Computed values

compound & case & theory & remark & result \\
\hline
wurtzite GaN with Zn on 12.5% of the cation sites and W on 4.17% of the cation sites & stress-free, one quasi-random Ga40Zn6W2N48 cell, single domain & LDA & not checked against measurements & stress-form piezoelectric constant (e33) 0.86 C/m2; stress-form piezoelectric constant (e31) -0.45 C/m2; stress-form piezoelectric constant (e15) -0.27 C/m2; clamped-film piezoelectric coefficient e31,f -0.70 C/m2 \\
indium- and lanthanum-codoped wurtzite AlN, with 8.33% and 8.33% of cation sites occupied, respectively & zero pressure, one Al40In4La4N48 SQS, single-domain state & r2SCAN & not checked against measurements & stress-form piezoelectric constant (e33) 1.41 C/m2; stress-form piezoelectric constant (e31) -0.56 C/m2; stress-form piezoelectric constant (e15) -0.45 C/m2; clamped-film piezoelectric coefficient e31,f -1.01 C/m2 \\
polar orthorhombic (Pca21) Hf0.5Zr0.5O2 with Ti on 18.8% of the cation sites & stress-free, one quasi-random Hf13Zr13Ti6O64 cell, single domain, axis 1 the long one and 3 along the polarization as counted from fluorite & LDA & not checked against measurements & stress-form piezoelectric constant (e33) -1.91 C/m2; stress-form piezoelectric constant (e31) -2.49 C/m2; stress-form piezoelectric constant (e32) -2.12 C/m2; stress-form piezoelectric constant (e15) -0.59 C/m2; stress-form piezoelectric constant (e24) 0.89 C/m2 \\
polar orthorhombic HfO2 with Ti substituting for 6.25% of the cations & biaxially strained (+3%) (111) film, one Hf30Ti2O64 special quasi-random supercell, monodomain state, direction 1 the long axis and direction 3 the polar axis, with P measured from fluorite & r²SCAN+rVV10 & not checked against measurements; linear only in small strains & stress-form piezoelectric constant (e33) -3.24 C/m2; stress-form piezoelectric constant (e31) -6.22 C/m2; stress-form piezoelectric constant (e32) -3.64 C/m2; stress-form piezoelectric constant (e15) -1.07 C/m2; stress-form piezoelectric constant (e24) 0.44 C/m2 \\
magnesium- and silicon-codoped wurtzite AlN, with 8.33% and 8.33% of cation sites occupied, respectively & (0001) film, equibiaxial strain +1%, one SQS realization (Al40Mg4Si4N48), single polarization domain & PBEsol & not checked against measurements & stress-form piezoelectric constant (e33) 1.78 C/m2; stress-form piezoelectric constant (e31) -0.57 C/m2; stress-form piezoelectric constant (e15) -0.28 C/m2; clamped-film piezoelectric coefficient e31,f -1.18 C/m2 \\
polar orthorhombic (Pca21) HfO2 with Ba on 3.12% of the cation sites and compensating vacancies on 1.56% of the O sites & biaxially strained (+3%) (001) film, one Hf31BaO63 special quasi-random supercell, monodomain state, direction 1 the long axis and direction 3 the polar axis, with P measured from fluorite & LDA & not checked against measurements & stress-form piezoelectric constant (e33) -2.44 C/m2; stress-form piezoelectric constant (e31) -3.45 C/m2; stress-form piezoelectric constant (e32) -2.26 C/m2; stress-form piezoelectric constant (e15) -0.72 C/m2; stress-form piezoelectric constant (e24) 0.30 C/m2 \\
polar orthorhombic (Pca21) HfO2 with 75% Zr on the cation sites, the dopants filling adjacent cation planes in turn, normal to the a axis & zero stress, Zr24Hf8O64 supercell, single domain, axis 1 ∥ long axis, axis 3 ∥ P (fluorite reference) & HSE06 & not checked against measurements & stress-form piezoelectric constant (e33) -1.38 C/m2; stress-form piezoelectric constant (e31) -1.96 C/m2; stress-form piezoelectric constant (e32) -1.70 C/m2; stress-form piezoelectric constant (e15) -0.32 C/m2; stress-form piezoelectric constant (e24) 0.62 C/m2 \\
zinc- and germanium-codoped wurtzite AlN, with 8.33% and 8.33% of cation sites occupied, respectively & zero pressure, one Al40Zn4Ge4N48 SQS, single-domain state & PBEsol & not checked against measurements & stress-form piezoelectric constant (e33) 1.44 C/m2; stress-form piezoelectric constant (e31) -0.60 C/m2; stress-form piezoelectric constant (e15) -0.35 C/m2; clamped-film piezoelectric coefficient e31,f -1.03 C/m2 \\
polar orthorhombic (Pca2_1) Hf0.5Zr0.5O2, Al on 6.25% of cation sites, Ga on 6.25% of cation sites, compensating O vacancies on 3.12% of O sites & unstressed, one Hf14Zr14Al2Ga2O62 special quasi-random structure, single-domain, long axis labelled 1, positive 3 along the polarization relative to the fluorite parent phase & r2SCAN & not checked against measurements; the polar phase is strongly distorted & stress-form piezoelectric constant (e33) -1.35 C/m2; stress-form piezoelectric constant (e31) -1.58 C/m2; stress-form piezoelectric constant (e32) -1.39 C/m2; stress-form piezoelectric constant (e15) -0.21 C/m2; stress-form piezoelectric constant (e24) 0.64 C/m2 \\
polar orthorhombic (Pca21) HfO2 with Si on 3.12% of the cation sites and Sn on 3.12% of the cation sites & unstressed, one Hf30SiSnO64 special quasi-random structure, single-domain, long axis labelled 1, positive 3 along the polarization relative to the fluorite parent phase & r2SCAN & not checked against measurements & stress-form piezoelectric constant (e33) -1.76 C/m2; stress-form piezoelectric constant (e31) -2.77 C/m2; stress-form piezoelectric constant (e32) -1.68 C/m2; stress-form piezoelectric constant (e15) -0.58 C/m2; stress-form piezoelectric constant (e24) 0.80 C/m2 \\
wurtzite AlN with Mg and Zr substituting for 25% and 25% of all cations, respectively, and occupying entire [0001] cation columns & single-domain configuration, supercell of Al24Mg12Zr12N48, σ_ij = 0 for all components & LDA & not checked against measurements & stress-form piezoelectric constant (e33) 3.05 C/m2; stress-form piezoelectric constant (e31) -0.89 C/m2; stress-form piezoelectric constant (e15) -0.25 C/m2; clamped-film piezoelectric coefficient e31,f -2.89 C/m2 \\
w-Ga0.75Sc0.25N with mutually compensating cation and nitrogen vacancies (4.17% and 4.17% of the respective sublattices) & zero pressure, one Ga34Sc12N46 SQS, single-domain state & r2SCAN & not checked against measurements & stress-form piezoelectric constant (e33) 0.77 C/m2; stress-form piezoelectric constant (e31) -0.81 C/m2; stress-form piezoelectric constant (e15) -0.46 C/m2; clamped-film piezoelectric coefficient e31,f -1.08 C/m2 \\
wurtzite GaN with Lu on 8.33% of the cation sites & (0001) film at -3% biaxial strain, one quasi-random Ga44Lu4N48 cell, single domain & LDA & not checked against measurements & stress-form piezoelectric constant (e33) 0.51 C/m2; stress-form piezoelectric constant (e31) -0.69 C/m2; stress-form piezoelectric constant (e15) -0.48 C/m2; clamped-film piezoelectric coefficient e31,f -0.85 C/m2 \\
Gd-substituted wurtzite GaN (33.3% cation-site substitution) & (0001) film, equibiaxial strain -2%, one SQS realization (Ga32Gd16N48), single polarization domain & LDA & not checked against measurements & stress-form piezoelectric constant (e33) 1.06 C/m2; stress-form piezoelectric constant (e31) -0.78 C/m2; stress-form piezoelectric constant (e15) -0.58 C/m2; clamped-film piezoelectric coefficient e31,f -1.31 C/m2 \\
polar orthorhombic (Pca21) HfO2 with Y on 12.5% of the cation sites and compensating vacancies on 3.12% of the O sites & biaxially strained (0%) (001) film, one Hf28Y4O62 special quasi-random supercell, monodomain state, direction 1 the long axis and direction 3 the polar axis, with P measured from fluorite & LDA & not checked against measurements & stress-form piezoelectric constant (e33) -0.83 C/m2; stress-form piezoelectric constant (e31) 0.21 C/m2; stress-form piezoelectric constant (e32) -0.96 C/m2; stress-form piezoelectric constant (e15) 0.33 C/m2; stress-form piezoelectric constant (e24) 0.75 C/m2 \\
B-substituted wurtzite Ga0.75Sc0.25N (4.17% cation-site substitution) & zero pressure, one Ga34Sc12B2N48 SQS, single-domain state & PBEsol & not checked against measurements & stress-form piezoelectric constant (e33) 1.46 C/m2; stress-form piezoelectric constant (e31) -0.50 C/m2; stress-form piezoelectric constant (e15) -0.24 C/m2; clamped-film piezoelectric coefficient e31,f -1.18 C/m2 \\